* triclinic Y₆CoCl₁₀ [P1̄, triclinic]: r2SCAN+rVV10 number of 4d electrons per yttrium atom in filled states 1.8, normalized first moment of the occupied Y 4d projected density of states about the VBM -3.04 eV, number of 3d electrons per cobalt atom in filled states 7.8, normalized first moment of the occupied Co 3d projected density of states about the VBM -1.90 eV, number of 3p electrons per chlorine atom in filled states 5.4, normalized first moment of the occupied Cl 3p projected density of states about the VBM -5.76 eV
* monoclinic Ca₂AuGe₂ [C2/m, monoclinic]: r2SCAN meta-GGA formation energy from the elements -0.77 eV/atom
* cubic Ba₂InTeO₆ [Fm3̄m, cubic]: r2SCAN meta-GGA highest-frequency O NQR line 2.21 MHz
* monoclinic Ni₂MnPtO₈ [P2/m, monoclinic]: r2SCAN+U number of 2p electrons per oxygen atom in filled states 4.9, centroid of the occupied O 2p PDOS (E_F = 0) -3.69 eV
* tetragonal Cs₂CuAuBr₂Cl₄ [I4/mmm, tetragonal]: r2SCAN+rVV10 formation energy from the elements -1.27 eV/atom
* TaNb3S6 [P6322]: HSE06 hybrid DFT calculated direct band gap 0.99 eV
* LaNiRhSb2 [P4/nmm]: r2SCAN meta-GGA 11 component of the elastic stiffness tensor in Voigt notation 161 GPa, 12 component of the elastic stiffness tensor in Voigt notation 82.4 GPa, 13 component of the elastic stiffness tensor in Voigt notation 87.7 GPa, 33 component of the elastic stiffness tensor in Voigt notation 166 GPa, 44 component of the elastic stiffness tensor in Voigt notation 53.3 GPa, 66 component of the elastic stiffness tensor in Voigt notation 49.5 GPa
* tetragonal La₂RuIr₃Ga₄ [P4̄m2, tetragonal]: r2SCAN meta-GGA avg. Bader charge (La) 1.64 e, avg. Bader charge (Ru) -0.68 e, avg. Bader charge (Ir) -1.38 e, avg. Bader charge (Ga) 0.38 e